{"formula": "hydroxylated (101) surface of α-cristobalite SiO2, 4.9 OH nm⁻², all single silanols", "case": "reaction O-WF5* + BH3 → O-WHF4* + BH2F (ligand swap with a co-reactant; following O-H* + WF6 → O-WF5* + HF; the grafted W is bonded to one O of the surface), surface cell area 1.63 nm²", "xc": "transition-state theory on HSE06-D3(BJ)//r2SCAN+rVV10", "remark": "not checked against measurements; a higher saddle may lie on the way; a lower path may exist; the products lie above the transition state", "log10 of the rate constant of crossing the barrier in s⁻¹ (from the adsorbed state, 400 °C)": 5.4}
{"formula": "gaseous ZrBr3", "case": "name: zirconium tribromide", "xc": "G0W0@ωB97X-D3(BJ)//ωB97X-D3(BJ)", "remark": "not checked against measurements", "binding energy of occupied level 1 (counted from the highest, with levels of like energy grouped) [eV]": 8.1, "binding energy of occupied level 2 (counted from the highest, with levels of like energy grouped) [eV]": 11.0, "binding energy of occupied level 3 (counted from the highest, with levels of like energy grouped) [eV]": 11.5, "binding energy of occupied level 4 (counted from the highest, with levels of like energy grouped) [eV]": 12.3, "binding energy of occupied level 5 (counted from the highest, with levels of like energy grouped) [eV]": 12.8, "binding energy of occupied level 6 (counted from the highest, with levels of like energy grouped) [eV]": 23.8}
{"formula": "near-interfacial oxygen vacancy in the HfSiO4/Si(001) system", "case": "7.1 Å into the amorphous HfSiO4 from interface 1, the upper (001) face of Si against HfSiO4, total charge 0, reaction: the O vacancy + H2 → 2 H on its cations", "xc": "RPBE + transition-state theory with a kT/h prefactor", "remark": "one path at one site in one model; not checked against measurements", "log10 of the zero-point-corrected forward rate per second (at 125 °C)": 3.3, "log10 of the zero-point-corrected forward rate per second (at 400 °C)": 7.5, "log10 of the zero-point-corrected reverse rate per second (at 125 °C)": 2.1, "log10 of the zero-point-corrected reverse rate per second (at 400 °C)": 6.8}
{"formula": "amorphous In-Ga-Zn-O (In:Ga:Zn = 1:3:6)", "case": "O atom (bonded to 1 In and 3 Zn; 2.95 Å from the defect) at an O vacancy (charge +2; the missing O was bonded to 4 Zn; nearest metals Zn at 2.1 Å, Zn at 2.6 Å, Zn at 2.8 Å, Zn at 2.9 Å and Ga at 3.5 Å)", "xc": "HSE06 on r2SCAN geometries", "remark": "such values missed their lab check; a learned potential made the glass", "quadrupole coupling C_Q of ¹⁷O [MHz]": -2.23}
{"formula": "O vacancy in the interfacial region between an amorphous Al2O3 film and the ZnO(11-20) substrate", "case": "2.3 Å inside the ZnO layer from interface no. 1, 4-fold Zn coordination", "xc": "HISS", "remark": "one site in one model; a metastable level in HSE06; the same calculation in HSE06 missed its lab check", "transition level above valence band of ZnO (+2/+1) [eV]": 3.10, "transition level above valence band of ZnO (+1/0) [eV]": 2.61}
{"formula": "rock salt MgO", "case": "Rh substituting for Mg (Rh_Mg), spin-polarized, total moment 0 μB at charge state +1 and 1 μB at charge state 0", "xc": "r2SCAN + one-dimensional multiphonon theory with HSE06 coupling", "remark": "other routes probably dominate; such values missed their lab check badly, and real capture can be far faster", "direct multiphonon capture cross-section at 300 K (hole capture at charge 0) [cm²]": 2.5e-24}
{"formula": "reactant complex of the gas-phase oxidative addition Rh(C2H4)(acac) + PH3 → RhH(C2H4)(acac)(PH2)", "case": "singlet; acac: acetylacetonate", "xc": "ωB97X-D3(BJ)", "P-H distance (bond that the reaction breaks) [Å]": 1.41, "P-H Mayer bond order (bond that the reaction breaks)": 0.94, "Rh-P distance (bond that the reaction forms) [Å]": 2.19, "Rh-P Mayer bond order (bond that the reaction forms)": 0.96, "Rh-H distance (bond that the reaction forms) [Å]": 3.13, "Rh-H Mayer bond order (bond that the reaction forms)": 0.00}
{"formula": "bixbyite In2O3", "sg": "Ia-3", "case": "Ge on In's site next to Zn on In's site, charge +1, spin 1/2, on the In site with 6 O at a mean 2.18 Å and the In site with 6 O at a mean 2.19 Å, about C1 symmetry, nucleus: Ge with 6 O at 1.89 to 1.98 Å, part of the defect, 5.23 Å from the atom with the most spin", "xc": "HSE", "remark": "a lower, rearranged state exists", "net spin on the atom (in its Voronoi cell) [electrons]": 0.000}
{"formula": "wurtzite ZnO doped with Y (12.5% of cation sites), charge-compensated by cation vacancies (6.25% of cation sites)", "case": "cell and ions relaxed to zero stress, single Zn39Y6O48 SQS cell", "xc": "r2SCAN+rVV10", "remark": "not checked against measurements", "lattice constant a [Å]": 3.247, "lattice constant c [Å]": 5.223}
{"formula": "polar orthorhombic (Pca21) Hf0.5Zr0.5O2 with Mg on 6.25% of the cation sites and Ta on 12.5% of the cation sites", "case": "stress-free, one quasi-random Hf13Zr13Ta4Mg2O64 cell, uniform polarization reversal with the polar and spacer layers swapping roles", "xc": "r2SCAN+rVV10", "remark": "another path to the same state is lower", "volume per cation site (at the transition state) [Å³]": 35.16, "calculated band gap (at the transition state) [eV]": 4.30}
{"formula": "Cu2O", "sg": "Pn-3m, #224", "case": "Na–Na defect pair (Na_Cu–Na_Cu), charge 0, atom: O with 3 Cu at 1.83 to 1.86 Å and 2 Na at 2.20 to 2.41 Å, 1.8 Å from the defect", "xc": "r2SCAN ΔSCF", "remark": "such values missed their lab check", "core-level O 1s binding-energy shift (relative to the perfect crystal) [eV]": -0.63, "initial-state part of the O 1s shift (relative to the perfect crystal) [eV]": -0.69, "final-state (screening) part of the O 1s shift (relative to the perfect crystal) [eV]": 0.06}
{"formula": "the reaction CH3CHCHC* → CH2CHCHC* + H* on Rh(100)", "xc": "rev-vdW-DF2", "remark": "not checked against measurements", "reaction energy (each species adsorbed separately) [eV]": -0.19}
{"formula": "O vacancy with 2 N in place of 2 O beside it near the interface of monoclinic HfO2(001) on amorphous SiO2", "case": "m-HfO2 side of interface 1, defect-interface separation 0.7 Å", "xc": "r²SCAN", "remark": "one site in one model; involves a charge at which two N have bonded as N2 or its anion; the defect moves or rebonds away from this site; a nearby site is lower; a lower state of another sort isn't counted; the same calculation in HSE06 missed its lab check", "transition level above valence band of monoclinic HfO2 (+5/+2) [eV]": 0.78}
{"formula": "zinc blende SiGe", "case": "Au substituting for Si (Au_Si), an ordered alloy, charge 0, spin 1/2, about Cs symmetry, nucleus: Au with 4 Ge at 2.43 to 2.51 Å, part of the defect, 2.5 Å from the atom with the most spin", "xc": "HSE", "remark": "transition-metal guests' couplings missed their lab check; not the lowest state that a search found; the ground state is unsure; sensitive to the k-mesh; rough, as it's sensitive to the k-mesh; the orbital term is left out, and may be large", "principal ¹⁹⁷Au hyperfine value (smallest in size) [MHz]": -8.52, "principal ¹⁹⁷Au hyperfine value (middle in size) [MHz]": -33.3, "principal ¹⁹⁷Au hyperfine value (largest in size) [MHz]": -73.7, "core-polarization part of the isotropic ¹⁹⁷Au hyperfine coupling [MHz]": -5.75}
{"formula": "silicon dangling-bond site (two N and one O back-bonds) occupied by As, near the interface of a Si2N2O layer on Si(001)", "case": "at a depth of 3.4 Å in amorphous Si2N2O from interface 2", "xc": "TASK", "remark": "one site in one model; shallow levels aren't counted", "stable charge across the gap of Si [e]": 0.00}
{"formula": "SiF3N(CH3)2* → SiF2N(CH3)2* + F* on Si-terminated HfSi(210) (b < c < a)", "xc": "harmonic transition-state theory on optB88-vdW//rev-vdW-DF2", "remark": "the same calculation in rev-vdW-DF2 missed its lab check on barriers; the barrier may be too low, as DFT didn't follow the whole path; DFT didn't follow the whole path", "log10 of the forward rate constant in s⁻¹ (200 °C)": 9.9, "log10 of the forward rate constant in s⁻¹ (300 °C)": 10.2, "log10 of the forward rate constant in s⁻¹ (400 °C)": 10.5, "log10 of the backward rate constant in s⁻¹ (300 °C, per site at unit coverages)": 2.0, "log10 of the reaction probability per collision from the gas (300 °C)": -0.1}
{"formula": "bare β-Ga2O3 (010) surface", "case": "O atom (bonded to C; O-C 1.13 Å) of intact adsorbed Mo(CO)6, areal coverage of 0.73 per square nanometer", "xc": "HSE06 ΔSCF on r2SCAN+rVV10 geometries", "remark": "its lab check passed, but had no case like this; the surface is metastable, as it has a lower form; less sure, as electrons probably drifted into a level that the hole pulls down", "core-level O 1s binding energy (from the vacuum level of the adsorbate-free surface, calibrated to one measured line) [eV]": 540.58, "core-level O 1s binding-energy shift (relative to the substrate's own line) [eV]": 4.29}
{"formula": "wurtzite BeO", "sg": "P63mc, #186", "case": "B substituting for Be (B_Be), spin-polarized, total moment 1 μB at charge state 0 and 0 μB at charge state -1", "xc": "HISS", "remark": "one charge is never the lowest (negative U); this method missed its lab check", "transition level above valence band (0/-1) [eV]": 7.50, "transition level below conduction band (0/-1) [eV]": 3.35}
{"formula": "loss of one H atom from adsorbed CH3C(CH3)OH to the Pt(111) surface, leaving CH3C(CH2)OH* and H*", "xc": "RPBE//rev-vdW-DF2", "remark": "not checked against measurements", "reaction energy (each species adsorbed separately) [eV]": -0.07}
{"formula": "aqueous cleavage of the Si-O bond of Si(OSiH3)3-OH (a cluster model of SiO2) by OH⁻ with N(CH3)4⁺", "case": "extra explicit H2O: 3, etchant: 1 mol/L, preassociated, mechanism: associative", "xc": "ωB97M-V/C-PCM//B3LYP-D4", "remark": "this method missed its lab check; the change with temperature is unreliable", "log10 of the Eyring rate per bond in s⁻¹ (80 °C, 1 mol/L of preassociated etchant)": 2.6}
{"formula": "In substituting for P near the interface between Al2O3 and In-terminated InP(001)", "case": "4.7 Å into the InP from interface 2, the lower cation-terminated (001) face of InP against Al2O3, at a site bonded to 4 In", "xc": "HSE", "remark": "one site in one model; a metastable level; this method missed its lab check", "transition level above valence band of InP (+2/+1) [eV]": 0.56, "transition level below conduction band of InP (+2/+1) [eV]": 0.76, "transition level above valence band of amorphous Al2O3 (+2/+1) [eV]": 1.83, "transition level below conduction band of amorphous Al2O3 (+2/+1) [eV]": 3.61, "transition level above valence band of InP (+1/0) [eV]": 0.51, "transition level below conduction band of InP (+1/0) [eV]": 0.81}
{"formula": "Al2Au", "sg": "Fm-3m, #225", "case": "self-supporting film (orientation (110), thickness 0.21 nm), 1-atom-thick layer", "xc": "PBEsol on rescaled r2SCAN geometries", "remark": "not checked against measurements", "excess energy over the bulk crystal (0 K) [eV/atom]": 1.248, "excess energy per nominal surface area (0 K) [J/m²]": 1.18}
{"formula": "amorphous In-Ga-Zn-O (In:Ga:Zn = 4:1:1)", "case": "In atom (bonded to 6 O; 2.58 Å from the defect) at an O vacancy holding one H (charge -1; as H on metal; the missing O was bonded to 1 In and 2 Ga; nearest metals Ga at 1.6 Å, In at 1.7 Å, Ga at 2.1 Å, In at 3.5 Å and In at 3.6 Å)", "xc": "HSE06 on r2SCAN geometries", "remark": "such values missed their lab check, which had only other elements; a learned potential made the glass; it may ionize in a larger cell; metals trap two of the electrons, and in HSE06 such forms are almost never as stable as charge +1", "quadrupole coupling C_Q of ¹¹⁵In [MHz]": -174}
{"formula": "bare wurtzite ZnO(10-10)", "case": "recoil ejection of Zn from the surface, Zn atom held by 3 Zn-O bonds to the surface, 0.34 Å below the outermost atom, recoil direction 25° from the outward normal with random open azimuth, 1.34 nm² cell, 0 K", "xc": "r²SCAN", "remark": "not checked against measurements", "frozen-atom removal energy (to take neutral Zn far away with every atom frozen) [eV]": 6.45}